Simulation summary

At the r2SCAN+D4 level, Br_O (site 3 of 3) in MgO4Se in Pnma (1 of 32 replaced) shows a net spin moment of the cell of 1 μB and a largest spin moment on one atom of 0.322 μB.